Q: What does CCSD(T) embedded in RPA+ give for O-vacancy-assisted migration of O-site F in polar orthorhombic HfO2 (triply positive) (remark: The guest and the vacancy have formal charges of one sign, so they may repel, and be kept together only by the definition; this method missed its lab check)?
A: The activation energy for migration along [0 0 1] is 0.64 eV.

Q: What does r2SCAN with HSE06 band edges give for a missing Mg atom in gamma-Mg2SiO4?
A: The (-1/-2) CTL above the VBM is 2.72 eV and the (-1/-2) CTL below the CBM is 4.26 eV.

Task: estimate the HSE result for Si-vacancy-assisted migration of Si-site Al in diamond-cubic Si (Fd-3m, cubic) (net charge 0, unpaired electrons: 1).
Answer: Em (3D) 1.68 eV

Task: estimate the r2SCAN+U result for the (010) surface of NiWO4 (P2/c) (ending in 2 O over Ni).
Answer: surface energy per unit area 0.78 J m⁻²

Q: What does r²SCAN give for zircon-type VScO4?
A: The E above hull is 0.0 meV per atom, the energy of cohesion is 6.48 eV/atom and the density ρ is 3.78 g/cm³.
When VScO4 (I41/amd) is measured, the density is 3600 kg/m³.

Task: estimate the HSE06 on a learned potential's paths result for vacancy-mediated P self-diffusion in ZnKP (P6_3/mmc, hexagonal) (ion charge: -3, path: the easiest).
Answer: diffusion barrier 1.78 eV

Task: estimate the HSE result for a missing Bi atom in BiSb3Se6 (P2_1/m, monoclinic).
Answer: (+1/-3) CTL above the VBM 0.14 eV and (+1/-3) CTL below the CBM 0.69 eV

Task: estimate the r²SCAN result for a Ca4GeN4(010) slab (P-1, triclinic) (Ca termination above Ca and N) (remark: The ionisation energy lies outside the usual range, so it may be wrong).
Answer: unoccupied surface-state depth (Ec − Ess) 1.42 eV and half the trace of the surface stress tensor (tensile positive) 0.2 N/m